Relaxed structures from a DFT study of interstitial Ar in B4C (Cm)

They can include metastable forms and reference structures, such as a clean host or a free molecule. Learned potentials proposed many of the starting structures, and made any amorphous part.

A periodic cell (ArB96C24, charge -1, net moment 1 μB), relaxed in r2SCAN with forces of up to 0.66 eV/Å left:
121
Lattice="-4.8622 0 8.8409 -8.7521 -5.594 -0.0004 8.7521 -5.594 0.0004" pbc="T T T"
B -0.03 -11.173 0.017
B 4.341 -8.37 0
C -7.048 -5.585 0.008
B 0.852 -9.747 0.545
B 0.884 -7.044 0.536
B -3.645 -6.943 0.505
B 5.197 -6.916 0.521
B -3.559 -4.201 0.512
B 5.189 -4.24 0.514
B 0.88 -4.143 0.508
B 0.833 -1.424 0.547
B -2.074 -9.369 1.345
B -2.076 -7.618 1.292
B 2.409 -6.483 1.336
B -1.994 -3.516 1.271
B -2.058 -1.787 1.336
B -0.616 -10.268 1.441
B 3.791 -7.472 1.447
B -6.427 -6.492 1.399
B -6.407 -4.688 1.392
B 2.371 -4.697 1.353
B -0.552 -4.469 1.355
B 3.756 -3.705 1.444
B -0.619 -0.877 1.436
B -5.005 -7.49 1.457
B -4.959 -3.689 1.46
B -1.662 -5.834 1.563
B -0.454 -6.991 1.683
B -3.404 -6.997 2.224
B -3.337 -4.18 2.207
B 0.898 -9.742 2.3
B 1.085 -7.105 2.323
B 5.27 -6.941 2.287
B 0.922 -4.178 2.277
B 5.248 -4.227 2.286
B 0.869 -1.429 2.29
C -2.747 -5.597 2.726
B -2.622 -8.43 2.805
B 1.826 -5.595 2.779
B -2.565 -2.743 2.773
B -4.401 -8.371 2.923
B -8.818 -5.583 2.911
B -7.089 -5.591 2.856
B -0.015 -5.605 2.882
B -4.361 -2.819 2.923
C 5.404 -5.583 3.121
C 1.043 -2.81 3.121
C 1.162 -8.423 3.16
B -0.288 -8.187 3.157
Ar -4.752 -5.586 3.588
B 4.064 -5.591 3.59
B -0.302 -2.782 3.578
C -1.559 -8.384 3.988
C 2.731 -5.592 4.102
C -1.635 -2.761 4.078
C -6.35 -5.591 4.274
B -2.323 -5.596 4.283
B -2.469 -11.161 4.436
C -5.148 -8.362 4.417
C -9.5 -5.573 4.407
C -0.656 -5.588 4.403
C -5.112 -2.82 4.436
B -6.844 -2.812 4.492
B 1.881 -2.809 4.463
B -1.552 -9.71 4.91
B -1.544 -7.055 4.89
B -1.571 -4.14 4.924
B 2.789 -6.962 4.967
B 2.777 -4.231 4.963
B -1.596 -1.409 4.958
B -6.108 -6.955 5.055
B -6.086 -4.24 5.081
B -3.032 -10.244 5.848
B -4.473 -9.265 5.773
B -4.507 -7.455 5.772
B -8.847 -6.483 5.798
B -3.026 -6.504 5.767
B -0.063 -6.492 5.765
B -8.839 -4.675 5.787
B -3.033 -4.699 5.781
B -0.074 -4.694 5.769
B -4.493 -3.732 5.79
B -4.46 -1.91 5.781
B -7.466 -7.518 5.921
B 1.349 -7.458 5.88
B -7.448 -3.665 5.939
B 1.336 -3.727 5.882
B -3.042 -0.889 5.869
B -1.518 -7.02 6.647
B -1.52 -9.75 6.689
B 2.862 -6.961 6.714
B -1.531 -4.172 6.662
B 2.856 -4.219 6.711
B -1.525 -1.4 6.704
B -5.95 -6.951 6.782
B -5.944 -4.24 6.803
B -5.031 -8.381 7.227
B -9.366 -5.57 7.23
B -0.654 -5.593 7.184
B -5.022 -2.799 7.234
B -6.832 -8.415 7.346
B -11.185 -5.575 7.338
B -2.437 -5.608 7.267
B -6.818 -2.76 7.354
C -1.383 -8.37 7.511
C 2.988 -5.586 7.543
C -1.401 -2.802 7.498
C -5.839 -5.609 7.638
B -2.723 -8.398 7.98
B 1.63 -5.592 7.991
B -2.736 -2.769 7.977
C -4.053 -8.405 8.5
C -8.492 -5.579 8.537
C 0.276 -5.581 8.481
C -4.057 -2.768 8.513
B -6.992 -5.639 8.663
C -7.571 -8.431 8.798
B -4.803 -5.576 8.788
C -3.133 -5.606 8.792
B -0.559 -2.801 8.839
C -7.545 -2.713 8.806

A periodic cell (ArB252C63), relaxed in r2SCAN with forces of up to 0.16 eV/Å left:
316
Lattice="1.4589 0 13.2618 -10.6971 -8.391 -4.4211 10.6971 -8.391 4.4211" pbc="T T T"
B -8.323 -9.291 -3.061
B -8.329 -7.489 -3.066
B -5.399 -7.014 -2.152
B -5.387 -9.764 -2.143
B -4.507 -11.185 -1.627
B -8.885 -8.388 -1.614
B -4.513 -5.598 -1.645
B -6.299 -11.187 -1.506
B -6.315 -5.595 -1.511
C -5.269 -8.392 -1.324
B -2.228 -11.18 -0.833
B -6.606 -8.384 -0.839
C -3.57 -11.199 -0.334
C -7.94 -8.387 -0.32
C -3.67 -5.596 -0.347
B -2.18 -5.579 -0.24
C -2.671 -2.776 -0.053
C -2.657 -13.986 -0.009
B -0.01 -11.189 0.009
B -4.404 -8.401 0
C -2.656 -8.416 -0.046
B 0.858 -15.346 0.539
B -3.516 -12.551 0.535
B 0.857 -12.625 0.539
B -3.517 -9.84 0.522
B 0.862 -9.752 0.539
B -7.883 -9.747 0.545
B -7.903 -7.028 0.545
B -3.585 -6.962 0.492
B 0.929 -7.032 0.516
B -3.617 -4.238 0.484
B 0.94 -4.154 0.514
B 0.865 -1.436 0.54
B -2.007 -9.348 1.335
B -1.981 -7.577 1.281
B 2.434 -6.495 1.345
B 2.44 -4.692 1.347
B -2.01 -3.602 1.278
B -2.001 -1.844 1.343
B -0.581 -15.871 1.445
B -2.006 -14.886 1.356
B -2.006 -13.085 1.355
B -0.581 -12.1 1.445
B 2.367 -12.09 1.356
B -6.377 -10.284 1.368
B -0.579 -10.294 1.44
B 2.372 -10.288 1.36
B -4.955 -9.305 1.447
B -6.404 -6.498 1.398
B -0.447 -6.536 1.446
B -0.575 -0.895 1.441
B -4.963 -7.495 1.456
B -1.864 -5.459 1.452
B -0.391 -4.666 1.475
B -3.358 -7.001 2.211
B -3.372 -4.183 2.218
B 0.934 -15.359 2.286
B -3.442 -12.564 2.283
B 0.933 -12.611 2.286
B 5.299 -12.567 2.269
B -7.822 -9.767 2.294
B -3.446 -9.821 2.279
B 0.939 -9.767 2.287
B 5.307 -9.814 2.277
B -7.87 -7.026 2.289
B 1.018 -7.014 2.301
B 5.324 -6.973 2.278
B 1.036 -4.17 2.308
B 5.325 -4.216 2.278
B 0.942 -1.42 2.289
C -2.773 -5.591 2.735
B -2.567 -13.985 2.801
B 1.809 -11.191 2.806
B -2.537 -8.413 2.77
B 6.189 -8.395 2.794
B 1.926 -5.598 2.802
B -2.546 -2.77 2.776
B 0.012 -11.189 2.917
B -4.354 -8.371 2.911
B 4.396 -8.392 2.915
B 0.175 -5.597 2.976
C 1.06 -13.985 3.108
C -3.316 -11.191 3.107
C 5.421 -11.186 3.094
C -7.72 -8.396 3.123
C 1.096 -8.389 3.111
C 5.47 -5.594 3.093
C 1.099 -2.797 3.116
B -0.282 -13.984 3.587
B -4.657 -11.182 3.586
B 4.083 -11.195 3.576
B -9.061 -8.4 3.595
B -0.248 -8.412 3.58
B 8.469 -8.396 3.584
Ar -4.731 -5.591 3.568
B 4.147 -5.594 3.606
B -0.245 -2.771 3.588
C -1.621 -13.985 4.094
C -5.994 -11.185 4.098
C 2.752 -11.191 4.102
C -1.59 -8.403 4.063
C 7.129 -8.384 4.087
C 2.817 -5.595 4.121
C -1.591 -2.785 4.061
C -6.332 -5.594 4.255
B -2.279 -5.591 4.268
B 1.919 -13.985 4.435
C 3.661 -13.985 4.429
B -2.447 -11.184 4.426
C -0.714 -11.188 4.405
B 6.277 -11.174 4.422
C -5.118 -8.37 4.404
B 1.949 -8.392 4.442
C 3.678 -8.394 4.416
B 10.687 -8.39 4.431
C -0.604 -5.594 4.419
B 6.314 -5.595 4.432
B 1.953 -2.794 4.445
C 3.68 -2.794 4.417
B -6.861 -8.413 4.451
B -1.566 -9.751 4.946
B 7.183 -9.746 4.939
B -1.528 -7.04 4.926
B -1.527 -4.146 4.927
B -1.579 -12.621 4.953
B 2.792 -12.551 4.966
B -5.956 -9.826 4.957
B 2.811 -9.831 4.965
B -6.095 -6.967 5.025
B 2.823 -6.959 4.969
B 7.181 -7.03 4.956
B 2.824 -4.23 4.97
B -4.474 -7.468 5.747
B -0.075 -15.888 5.768
B 4.288 -13.081 5.821
B -0.075 -12.082 5.768
B -0.062 -10.283 5.776
B -4.45 -9.274 5.765
B 4.318 -9.292 5.789
B 4.323 -7.496 5.788
B -3.008 -6.495 5.767
B -0.036 -6.5 5.785
B -3.008 -4.691 5.769
B -0.036 -4.687 5.786
B 4.324 -3.692 5.788
B -0.062 -0.905 5.776
B 1.33 -14.898 5.853
B 1.329 -13.073 5.853
B -3.019 -12.088 5.857
B 5.724 -12.082 5.877
B -3.019 -10.264 5.852
B 5.74 -10.27 5.868
B -7.406 -9.335 5.881
B 1.365 -9.296 5.869
B -7.449 -7.532 5.914
B 1.377 -7.481 5.875
B 5.74 -6.503 5.866
B 5.74 -4.686 5.866
B 1.379 -3.707 5.876
B 1.366 -1.892 5.87
B -1.505 -12.605 6.701
B 2.825 -12.553 6.71
B -5.876 -9.816 6.708
B -1.502 -9.755 6.698
B 2.874 -9.812 6.714
B 7.249 -9.757 6.701
B -5.906 -6.979 6.73
B -1.503 -7.013 6.673
B 2.886 -6.968 6.716
B 7.255 -7.015 6.704
B -1.503 -4.173 6.673
B 2.887 -4.219 6.716
B -0.632 -11.182 7.22
B -5.002 -8.386 7.217
B 3.755 -8.392 7.231
B -0.626 -5.593 7.211
B 3.757 -2.795 7.231
B 1.881 -13.986 7.324
B 3.617 -13.985 7.267
B -2.425 -11.179 7.327
B 6.334 -11.2 7.334
B 1.959 -8.384 7.346
B 10.712 -8.39 7.339
B -2.434 -5.594 7.278
B 6.332 -5.594 7.333
B 1.961 -2.803 7.347
B -6.803 -8.41 7.357
C -1.373 -13.985 7.523
C -5.729 -11.193 7.527
C 2.976 -11.183 7.543
C -1.371 -8.379 7.521
C 7.38 -8.387 7.529
C -5.776 -5.594 7.535
C 2.998 -5.594 7.541
C -1.371 -2.808 7.521
B 1.635 -11.178 8.016
B -2.711 -8.378 8.006
B 6.039 -8.393 8.009
B 1.652 -5.594 8.02
C 0.301 -11.186 8.521
C -4.053 -8.39 8.504
C 4.702 -8.393 8.519
C 0.309 -5.594 8.512
C 1.2 -13.985 8.833
B -4.865 -11.186 8.849
C -3.137 -11.181 8.821
C 5.575 -11.207 8.826
C -7.517 -8.399 8.838
C 1.231 -8.379 8.836
B 8.251 -8.394 8.847
C 9.984 -8.391 8.826
B -4.892 -5.595 8.845
C -3.161 -5.594 8.794
C 5.61 -5.594 8.823
C 1.231 -2.809 8.837
B -0.52 -13.985 8.859
B 3.833 -11.166 8.872
B -0.501 -8.376 8.852
B 3.874 -5.594 8.858
B -0.501 -2.812 8.852
B 0.351 -15.423 9.384
B -3.989 -12.62 9.37
B 4.601 -12.612 9.446
B 0.351 -12.548 9.384
B 0.369 -9.816 9.377
B 4.739 -9.752 9.379
B 9.132 -9.827 9.367
B -3.999 -9.748 9.37
B -4.011 -7.027 9.364
B 4.749 -7.03 9.376
B 9.119 -6.957 9.373
B 0.363 -6.938 9.398
B -4.01 -4.163 9.364
B 0.363 -4.25 9.397
B 4.75 -4.157 9.376
B 0.37 -1.372 9.376
B 1.853 -14.892 10.213
B 1.853 -13.078 10.213
B -2.489 -12.079 10.19
B 6.223 -12.11 10.168
B -2.489 -10.281 10.19
B 6.245 -10.304 10.187
B 1.873 -9.263 10.204
B 1.863 -7.461 10.22
B -2.498 -6.492 10.181
B 6.266 -6.495 10.185
B -2.498 -4.698 10.182
B 6.266 -4.692 10.185
B 1.863 -3.726 10.221
B 1.873 -1.924 10.204
B -1.086 -14.894 10.291
B -1.086 -13.077 10.291
B 3.248 -12.048 10.335
B -5.44 -10.28 10.282
B 3.289 -10.245 10.303
B -1.071 -9.292 10.278
B 7.678 -9.315 10.273
B -1.078 -7.471 10.29
B 7.678 -7.491 10.277
B -5.455 -6.502 10.279
B 3.309 -6.5 10.293
B 3.309 -4.687 10.294
B -1.079 -3.718 10.288
B -1.072 -1.896 10.276
B 0.424 -15.408 11.134
B 0.424 -12.561 11.134
B 0.444 -9.805 11.123
B 4.82 -9.762 11.129
B 9.195 -9.823 11.12
B 4.838 -7.016 11.119
B 9.192 -6.973 11.121
B 4.838 -4.172 11.119
B 0.442 -1.383 11.123
B 4.791 -12.6 11.151
B 0.41 -6.929 11.173
B 0.409 -4.257 11.172
B 5.694 -11.193 11.638
B 1.307 -8.373 11.649
B 10.065 -8.397 11.64
B 5.72 -5.594 11.63
B 1.305 -2.814 11.65
B 1.299 -13.985 11.652
B -0.485 -8.391 11.741
B 8.272 -8.4 11.748
B 3.941 -5.595 11.746
B -0.488 -2.798 11.739
B -0.493 -13.985 11.762
B 3.893 -11.169 11.778
C 4.968 -8.386 11.947
C 0.573 -11.182 11.953
C 0.496 -5.592 12.056
B 3.587 -13.985 12.442
B 7.985 -11.202 12.427
B 3.618 -8.411 12.402
B 7.985 -5.594 12.424
B 3.619 -2.776 12.401
C 2.249 -13.986 12.94
C 6.644 -11.19 12.925
C 2.286 -8.397 12.929
C 10.999 -8.393 12.942
C 6.651 -5.594 12.933
C 2.286 -2.79 12.929
C 7.559 -8.398 13.242
B 1.572 -5.593 13.203
C 3.259 -5.597 13.237
C 3.179 -11.181 13.259
B 5.83 -8.393 13.269
B 6.697 -9.832 13.791
B 6.706 -6.959 13.791
B 8.207 -9.298 14.61
B 8.207 -7.5 14.611
B 5.242 -13.079 14.701
B 5.255 -9.299 14.702
B 5.279 -7.49 14.702
B 5.283 -3.699 14.703
C 11.271 -8.397 16.375

A periodic cell (ArB252C63, charge +2), relaxed in r2SCAN:
316
Lattice="1.4589 0 13.2618 -10.6971 -8.391 -4.4211 10.6971 -8.391 4.4211" pbc="T T T"
B -8.311 -9.29 -3.07
B -8.316 -7.489 -3.073
B -5.375 -9.764 -2.152
B -5.376 -7.017 -2.152
B -4.498 -11.184 -1.634
B -8.876 -8.388 -1.626
B -4.504 -5.594 -1.649
B -6.291 -11.185 -1.518
B -6.295 -5.594 -1.504
C -5.249 -8.39 -1.327
B -2.216 -11.198 -0.851
B -6.594 -8.386 -0.852
C -3.523 -5.594 -0.377
C -3.554 -11.188 -0.342
C -7.928 -8.387 -0.337
C -2.64 -8.403 -0.065
C -2.64 -2.784 -0.065
C -2.647 -13.985 -0.021
B -4.382 -8.391 -0.013
B 0.87 -15.345 0.527
B 0.87 -12.625 0.527
B -3.504 -12.549 0.524
B -3.494 -9.828 0.508
B 0.879 -9.756 0.526
B -7.874 -9.746 0.526
B 0.952 -7.052 0.48
B -7.89 -7.03 0.53
B -3.504 -6.961 0.478
B -3.504 -4.227 0.478
B 0.953 -4.136 0.48
B 0.879 -1.431 0.525
B -1.994 -14.885 1.344
B -1.994 -13.084 1.344
B 2.381 -12.089 1.348
B -6.364 -10.276 1.349
B -1.974 -9.319 1.329
B -2.001 -7.544 1.28
B 2.427 -6.502 1.327
B 2.427 -4.686 1.327
B -2.001 -3.643 1.28
B -1.974 -1.868 1.329
B -0.571 -15.872 1.431
B -0.571 -12.098 1.431
B -0.56 -10.288 1.427
B 2.386 -10.288 1.351
B -4.937 -9.282 1.432
B -4.933 -7.459 1.434
B -6.391 -6.492 1.383
B -0.443 -6.545 1.359
B -0.442 -4.642 1.359
B -0.56 -0.9 1.427
B -1.677 -5.591 1.92
B -3.347 -6.984 2.225
B -3.347 -4.203 2.225
B 0.944 -15.358 2.273
B -3.43 -12.56 2.271
B 0.945 -12.611 2.273
B 5.32 -12.562 2.269
B -7.808 -9.763 2.276
B -3.42 -9.806 2.268
B 0.949 -9.769 2.274
B 5.323 -9.815 2.269
B -7.856 -7.027 2.274
B 1.008 -7.032 2.271
B 5.328 -6.97 2.271
B 1.009 -4.155 2.271
B 5.329 -4.217 2.271
B 0.95 -1.418 2.274
B -2.555 -13.985 2.789
B 1.821 -11.191 2.795
B -2.526 -8.403 2.776
B 6.199 -8.394 2.787
B 1.888 -5.593 2.772
B -2.526 -2.784 2.776
B 0.023 -11.189 2.905
B -4.346 -8.367 2.901
B 4.406 -8.394 2.903
C -2.785 -5.594 2.862
B 0.118 -5.594 2.96
C 1.072 -13.985 3.095
C -3.302 -11.179 3.088
C 5.448 -11.188 3.094
C -7.706 -8.395 3.108
C 1.095 -8.387 3.095
C 5.465 -5.594 3.093
C 1.095 -2.8 3.095
B -0.271 -13.985 3.577
B -4.642 -11.186 3.577
B 4.103 -11.192 3.568
B -9.049 -8.389 3.579
B -0.238 -8.43 3.601
B 8.481 -8.381 3.571
Ar -4.752 -5.591 3.606
B 4.135 -5.594 3.59
B -0.238 -2.757 3.601
C -1.611 -13.985 4.08
C -5.98 -11.184 4.081
C 2.769 -11.191 4.084
C -1.586 -8.392 4.068
C 7.143 -8.39 4.08
C 2.789 -5.594 4.083
C -1.585 -2.796 4.068
B 1.93 -13.985 4.422
C 3.672 -13.985 4.419
B -2.437 -11.182 4.412
C -0.705 -11.187 4.39
B 6.314 -11.188 4.409
B -6.851 -8.411 4.438
C -5.108 -8.364 4.397
B 1.96 -8.392 4.426
C 3.688 -8.398 4.397
B -2.317 -5.594 4.38
C -0.618 -5.594 4.44
B 6.324 -5.594 4.422
B 1.96 -2.796 4.426
C 3.688 -2.79 4.397
B -1.569 -12.621 4.937
B -5.943 -9.825 4.943
B -1.557 -9.754 4.939
B 2.823 -9.833 4.947
B 7.203 -9.751 4.929
B -1.525 -7.045 4.947
B 2.83 -6.959 4.948
B 7.193 -7.03 4.946
B 2.831 -4.229 4.948
B -1.525 -4.143 4.947
B 2.806 -12.549 4.951
B -6.094 -6.968 5.024
B -0.065 -15.886 5.752
B 1.344 -14.898 5.84
B 1.343 -13.072 5.839
B 4.305 -13.086 5.804
B -3.008 -12.087 5.843
B -0.064 -12.083 5.752
B -3.01 -10.264 5.841
B -0.051 -10.285 5.762
B -4.44 -9.273 5.758
B 4.334 -9.302 5.769
B -4.468 -7.468 5.752
B 4.337 -7.497 5.766
B -3.004 -6.499 5.807
B -0.024 -6.501 5.785
B -3.005 -4.689 5.807
B -0.024 -4.686 5.785
B 4.338 -3.69 5.765
B -0.05 -0.902 5.761
B 5.764 -12.119 5.855
B 5.76 -10.296 5.853
B -7.392 -9.33 5.867
B 1.377 -9.298 5.853
B -7.444 -7.531 5.907
B 1.39 -7.484 5.862
B 5.752 -6.503 5.853
B 5.752 -4.685 5.853
B 1.391 -3.705 5.862
B 1.376 -1.89 5.853
B -1.495 -12.607 6.686
B 2.841 -12.552 6.695
B -5.867 -9.815 6.695
B -1.491 -9.76 6.688
B 2.889 -9.815 6.697
B 7.276 -9.772 6.689
B -5.9 -6.977 6.727
B -1.486 -7.017 6.685
B 2.903 -6.97 6.696
B 7.268 -7.018 6.691
B -1.487 -4.17 6.685
B 2.904 -4.217 6.696
B -0.621 -11.185 7.206
B -4.997 -8.386 7.212
B 3.773 -8.396 7.212
B -0.608 -5.594 7.212
B 3.773 -2.792 7.212
B 1.892 -13.985 7.311
B 3.624 -13.984 7.253
B -2.414 -11.181 7.316
B 6.351 -11.211 7.322
B -6.795 -8.409 7.348
B 1.977 -8.391 7.324
B 10.72 -8.39 7.326
B -2.414 -5.594 7.299
B 6.346 -5.594 7.321
B 1.977 -2.798 7.324
C -1.364 -13.985 7.509
C -5.707 -11.194 7.51
C 2.99 -11.183 7.529
C -1.361 -8.387 7.514
C 7.395 -8.399 7.51
C -5.761 -5.594 7.538
C 3.023 -5.594 7.517
C -1.361 -2.801 7.514
B 1.648 -11.19 8
B -2.704 -8.392 7.99
B 6.055 -8.392 7.998
B 1.678 -5.594 7.992
C 0.313 -11.191 8.506
C -4.042 -8.389 8.496
C 4.717 -8.395 8.502
C 0.338 -5.594 8.5
C 4.351 -13.985 8.673
B -0.513 -13.985 8.845
C 1.209 -13.985 8.82
B -4.851 -11.186 8.835
C -3.125 -11.183 8.812
C 5.588 -11.215 8.818
B -9.236 -8.389 8.837
C -7.505 -8.399 8.829
B -0.486 -8.387 8.831
C 1.247 -8.387 8.81
B 8.26 -8.397 8.833
C 9.992 -8.391 8.812
B -4.876 -5.594 8.846
C -3.143 -5.594 8.798
B 3.894 -5.594 8.835
C 5.627 -5.593 8.809
B -0.486 -2.801 8.831
C 1.247 -2.8 8.81
B 3.845 -11.168 8.859
B 0.36 -15.42 9.371
B -3.981 -12.622 9.36
B 0.359 -12.55 9.371
B 4.603 -12.61 9.445
B 0.383 -9.826 9.358
B 4.753 -9.754 9.364
B 9.14 -9.825 9.36
B -3.987 -9.748 9.36
B -3.997 -7.03 9.359
B 0.389 -6.952 9.357
B 4.769 -7.031 9.358
B 9.127 -6.957 9.359
B -3.997 -4.157 9.359
B 0.389 -4.235 9.357
B 4.768 -4.157 9.358
B 0.383 -1.362 9.357
B 1.861 -14.891 10.202
B 1.861 -13.078 10.203
B -2.481 -12.082 10.182
B 6.229 -12.11 10.173
B -2.479 -10.283 10.181
B 6.257 -10.305 10.18
B 1.89 -9.277 10.18
B 1.898 -7.484 10.177
B -2.485 -6.493 10.168
B 6.28 -6.494 10.171
B -2.486 -4.694 10.168
B 6.279 -4.693 10.172
B 1.898 -3.703 10.178
B 1.89 -1.91 10.18
B -1.077 -14.892 10.279
B -1.078 -13.078 10.279
B 3.253 -12.048 10.328
B -5.43 -10.278 10.269
B 3.304 -10.25 10.288
B -1.056 -9.298 10.264
B 7.688 -9.316 10.263
B -1.059 -7.477 10.264
B 7.688 -7.493 10.264
B -5.436 -6.503 10.282
B 3.328 -6.503 10.267
B 3.327 -4.685 10.267
B -1.058 -3.712 10.264
B -1.057 -1.89 10.264
B 0.433 -15.406 11.121
B 0.433 -12.563 11.121
B 4.797 -12.601 11.148
B 0.461 -9.816 11.104
B 4.83 -9.763 11.116
B 9.207 -9.818 11.108
B 0.461 -6.971 11.102
B 4.851 -7.017 11.102
B 9.202 -6.972 11.107
B 0.461 -4.216 11.102
B 4.851 -4.171 11.102
B 0.461 -1.371 11.104
B 1.308 -13.985 11.641
B 5.7 -11.192 11.633
B 1.333 -8.391 11.623
B 10.077 -8.393 11.627
B 5.728 -5.594 11.618
B 1.333 -2.796 11.623
B -0.459 -8.399 11.722
B 8.283 -8.398 11.737
B 3.947 -5.594 11.72
B -0.459 -2.789 11.723
B -0.484 -13.985 11.751
B 3.901 -11.17 11.769
C 0.586 -11.183 11.94
C 4.99 -8.385 11.931
C 0.626 -5.594 11.933
B -0.745 -5.594 12.309
B 3.596 -13.985 12.433
B 7.993 -11.187 12.412
B 3.641 -8.428 12.371
B 7.994 -5.594 12.41
B 3.641 -2.759 12.371
C 2.258 -13.985 12.928
C 6.654 -11.19 12.917
C 2.304 -8.404 12.902
C 11.011 -8.388 12.927
C 6.659 -5.594 12.921
C 2.304 -2.783 12.901
C 7.572 -8.395 13.233
B 1.562 -5.594 13.18
C 3.247 -5.594 13.207
B 1.461 -11.19 13.258
C 3.192 -11.179 13.25
B 5.846 -8.393 13.257
B 6.71 -9.831 13.781
B 6.716 -6.956 13.781
B 8.218 -9.296 14.602
B 8.215 -7.496 14.603
B 5.26 -13.076 14.703
B 5.268 -9.302 14.69
B 5.285 -7.491 14.689
B 5.286 -3.697 14.689
C 11.283 -8.396 16.362
